Simulation summary

K3H2F [P-3m1, No. 164] by r²SCAN0 → calculated minimum vertical band gap 6.126 eV